{"compound": "Ru", "space_group": "P63/mmc", "system": "randomly distributed Pt_Ru substitutional defects, 3.1 defects per 100 lattice sites", "method": "r2SCAN on PBEsol geometries", "density of states at the Fermi level [states/(eV atom)]": 0.86}
{"compound": "loss of one H atom from adsorbed H2O2 to the Mo(110) surface, leaving OOH* and H*, at a C6H6 precoverage of 1.7 per nm²", "system": "A = 1.75 nm²", "method": "RPBE//rev-vdW-DF2", "remark": "only an estimate, as no saddle converged; a reactant or product has no intact minimum", "energy of the transition state relative to the gas-phase reactant [eV]": 0.14}
{"compound": "clean (111) surface of Cu2O", "system": "F atom (bonded to 2 Cu of the surface) of reacted NF3 (split into NO (with O from the slab, with no bond to the surface) and 3 × F (on Cu)), θ = 0.81 nm⁻²", "method": "r2SCAN+rVV10", "remark": "another termination may be more stable; the surface is metastable, as it has a lower form; includes a rearrangement of the slab; other products may be lower", "shortest bond length F-Cu (to the surface) [Å]": 2.01, "longest bond length F-Cu (to the surface) [Å]": 2.03, "height above the adsorbate-free surface's top heavy atom [Å]": 0.4}
{"compound": "gaseous Fe(cod)⁻", "system": "quartet, anion of: (1,5-cyclooctadiene)iron", "method": "ωB97X-D3(BJ)", "remark": "a ground state's spin is unsure; more diffuse functions might bind the anion more", "Hirshfeld charge on the Fe atom [e]": -0.28, "Hirshfeld charge on the 1,5-cyclooctadiene ligand [e]": -0.72, "Hirshfeld spin population on the Fe atom": 3.45, "Hirshfeld spin population on the 1,5-cyclooctadiene ligand": -0.46}
{"compound": "rhombohedral Bi2Te3", "space_group": "R-3m", "system": "point defect Ag_Bi", "method": "r2SCAN+rVV10 with HSE06 band edges", "remark": "a further charge may be stable; this method missed its lab check", "highest stable charge [e]": 0.00, "lowest stable charge [e]": -2}
{"compound": "HfZrO4", "space_group": "Pc", "system": "La on Hf's site next to interstitial H, polar orthorhombic phase, Hf and Zr in alternate (001) planes, charge -2, C1 symmetry, local vibrational mode: the 3rd highest of 3", "method": "RPBE at r2SCAN's lattice", "harmonic wavenumber [cm-1]": 1149}
{"compound": "gas-phase dissociative electron attachment e⁻ + Zn(dmp)2 → Zn(dmp) + dmp⁻", "system": "dmp: 3-dimethylaminopropyl", "method": "B2GP-PLYP-D3(BJ)//ωB97X-D3(BJ)", "remark": "not checked against measurements", "thermochemical threshold energy at 0 K [eV]": 3.38}
{"compound": "tetragonal (P42/nmc) phase of HfO2 doped with Lu on 6.25% of cation sites, with 1.56% of the O sites vacant for charge compensation", "system": "0% biaxial strain relative to the polar phase's (111) plane, lowest-energy orientation for this phase, one Hf30Lu2O63 SQS cell", "method": "DFT-LDA", "remark": "not checked against measurements", "theoretical band gap (counting any defect levels) [eV]": 4.3}
{"compound": "monolayer PtSSe on monolayer HfS2, Se-Pt-S from the bottom, in AbC BcA stacking", "system": "sites labeled bottom to top, uppercase for anions and lowercase for cations, strained to the same lattice parameter", "method": "optB86b-vdW", "remark": "not checked against measurements", "electrostatic potential step (vacuum above minus below) [mV]": -673.6, "interlayer shear mode of rigid layers [cm-1]": 12.2, "interlayer breathing mode of rigid layers [cm-1]": 28.5}
{"compound": "indium gallium oxide (amorphous, 3 In per 1 Ga)", "system": "In atom (bonded to 6 O at 2.07 to 2.38 Å), undefected host, quenched structure no. 7", "method": "HSE06 on r2SCAN geometries", "remark": "such values missed their lab check, which had only other elements; a learned potential made the glass", "quadrupole coupling C_Q of ¹¹⁵In [MHz]": 218}
{"compound": "bare GaN(10-10)", "system": "ordered monolayer of the carboxylic acid C7HF5O2 (R-COOH → RCOO* + H*, R = pentafluorophenyl, H* on a surface anion), 3.04 molecules per nm², 1 per cell", "method": "rev-vdW-DF2", "remark": "not checked against measurements", "reaction energy per molecule (from the uncoated surface and the gas, negative if favourable) [eV]": -3.78, "reaction energy per area (from the uncoated surface and the gas, negative if favourable) [eV/nm²]": -11.5}
{"compound": "ordered Ga0.75Al0.25P", "space_group": "P-43m", "system": "point defect Cu_i, atomically ordered alloy", "method": "r2SCAN with HSE06 band edges", "remark": "a lower state may be missing; less sure for a partly filled d or f shell; may be too deep; only probably shallow", "transition level above valence band (+1/0) [eV]": 2.17, "transition level below conduction band (+1/0) [eV]": 0.12}
{"compound": "H2 adsorbed on Si-terminated tetragonal WSi2(112) precovered with 9.6 H per nm²", "system": "1.24 nm² cell", "method": "RPBE//rev-vdW-DF2", "remark": "the same calculation in rev-vdW-DF2 missed its lab check on clean surfaces", "adsorption energy (negative if bound) [eV]": 0.03, "change in adsorption energy from the clean surface (positive if weaker) [eV]": 0.01}
{"compound": "bare InP(110) following hydrogen adsorption, 10.9 × 10¹⁴ cm⁻² H added", "system": "reaction 1/2 H2(g) → H(surface), cell area 1.47 nm²", "method": "rev-vdW-DF2//r2SCAN+rVV10", "remark": "r2SCAN+rVV10 missed its lab check on metals; a rebuilt layer, which a real surface needn't reach", "mean reaction energy (from zero up to this coverage) [eV]": -0.05, "mean reaction energy (from 8.2 per nm² up to this coverage) [eV]": 0.31}
{"compound": "La- and H-doped o-Hf0.5Zr0.5O2 (Pca2₁), La on 6.25% of cation sites and H on 3.12% of anion sites", "system": "no applied stress, one SQS realization with cell contents Hf15Zr15La2O62H2", "method": "r2SCAN meta-GGA", "remark": "not checked against measurements", "mean optical permittivity": 4.87}
{"compound": "the reaction Si2H6* → SiH3SiH2* + H* on Si-terminated IrSi(011) (axes b < a < c) precovered with 2.5 CH2CHCH2 per nm²", "system": "1.57 nm² cell", "method": "r2SCAN+rVV10//rev-vdW-DF2", "remark": "the same calculation in rev-vdW-DF2 missed its lab check on clean surfaces' barriers; the saddle has no imaginary mode on a rigid slab; the saddle is mainly another motion than the bond's breaking; it binds differently on the clean surface", "energy of the transition state less that on the clean surface, both relative to the gas [eV]": 0.25}
{"compound": "SiO2(101) (α-cristobalite, single SiOH: 4.9 nm⁻²)", "system": "Cl atom (in BCl; bonded to B; accepting an H bond from O) of the adsorbed product of the step O-H* + O-BCl2* → (O)2BCl* + HCl (earlier: BCl3 binds at O-H and loses Cl as HCl), θ = 0.61 nm⁻²", "method": "r2SCAN on r2SCAN+rVV10 geometries", "remark": "the product may have lower forms", "Bader charge of Cl (ground state) [e]": -0.71, "Bader charge of Cl (with the core hole, counting its charge) [e]": 0.07, "adsorbate's gain of Bader electrons with the core hole (which overstates the charge transfer)": 0.19}
{"compound": "4H-SiC", "system": "nearest-neighbor V_Si–Ge_Si pair, both defect sites at hexagonal (h) Si positions, net magnetization 2 μB in charge state 0 and 3 μB in charge state -1, with charge state 0 in a metastable structure", "method": "HISS", "remark": "the same atoms are lower as another defect; may be a broken-symmetry spin state; the pair isn't bound at some charges", "mass-weighted displacement ΔQ between the charge states (0/-1) [amu^½ Å]": 0.69, "largest displacement of an atom between the charge states (0/-1) [Å]": 0.06}
{"compound": "amorphous In-Ga-Zn oxide (In:Ga:Zn = 1:1:2)", "system": "In atom (bonded to 5 O; 3.35 Å from the defect) at interstitial H (charge -1; as H on metal; nearest metals Zn at 1.7 Å, Ga at 1.7 Å, Zn at 2.6 Å, Ga at 3.2 Å and In at 3.3 Å)", "method": "r2SCAN meta-GGA", "remark": "such values missed their lab check, which had only other elements; a learned potential made the glass; usually not the lowest form at this charge; includes a lasting rearrangement of the glass", "quadrupole coupling C_Q of ¹¹⁵In [MHz]": 212, "field-gradient asymmetry η": 0.12}
{"compound": "reaction of H2O2 with GeF3–OGe(OH)3 (model compound for GeO2) in water that cleaves the Ge–O linkage but not the reagent's O–O bond", "system": "3 added explicit waters, c(etchant) = 1 mol/L, along the associative path", "method": "LC-ωPBE-D3(BJ)/SMD//B3LYP-D4", "remark": "this method missed its lab check", "Gibbs energy barrier at 25 °C (largest rise from the reactants or any minimum reached first, even off the path) [kJ/mol]": 45.2, "log10 of the Eyring rate per bond in s⁻¹ (25 °C, 1 mol/L of etchant)": 4.9}
{"compound": "subsurface interstitial H under the Al-terminated Al3Ti(110) surface", "system": "the most weakly bound atom of an adsorbed layer of 10.0 H atoms/nm² (7 per cell), with the others left on the surface, most stable site up to 2.15 Å deep", "method": "rev-vdW-DF2", "largest displacement of a host atom (in the cell, from all its H atoms together) [Å]": 0.30, "strain energy of the host lattice (in the cell, from all its H atoms together) [eV]": 0.61}
{"compound": "V_O + 2H defect close to the orthorhombic Hf0.5Zr0.5O2(100)/amorphous SiO2 interface", "system": "a-SiO2 side of interface 1, d = 1.9 Å", "method": "HSE06 hybrid DFT", "remark": "one site in one model; the passivant doesn't stay bonded at the defect; the defect moves or rebonds away from this site", "net spin moment (charge state +4) [μB]": 0.00}
{"compound": "alpha-Al2O3", "space_group": "R-3c", "system": "nearest-neighbor Zn_Al–Si_Al pair, lowest-energy configuration for each charge state", "method": "DD-r2SCAN", "remark": "the supercell may bias an open shell's anisotropy; not checked against measurements", "lowest principal value of the elastic dipole (positive if it expands the crystal) (charge +1, Fermi level at the valence band top) [eV]": -3.1, "middle principal value of the elastic dipole (positive if it expands the crystal) (charge +1, Fermi level at the valence band top) [eV]": 0.7, "highest principal value of the elastic dipole (positive if it expands the crystal) (charge +1, Fermi level at the valence band top) [eV]": 8.3}
{"compound": "gaseous SnF2I", "system": "name: difluoroiodotin", "method": "G0W0@ωB97X-D3(BJ)//ωB97X-D3(BJ)", "remark": "not checked against measurements", "binding energy of occupied level 1 (counted from the highest, with levels of like energy grouped) [eV]": 10.0, "binding energy of occupied level 2 (counted from the highest, with levels of like energy grouped) [eV]": 10.8, "binding energy of occupied level 3 (counted from the highest, with levels of like energy grouped) [eV]": 11.0, "binding energy of occupied level 4 (counted from the highest, with levels of like energy grouped) [eV]": 12.6, "binding energy of occupied level 5 (counted from the highest, with levels of like energy grouped) [eV]": 13.4, "binding energy of occupied level 6 (counted from the highest, with levels of like energy grouped) [eV]": 14.2}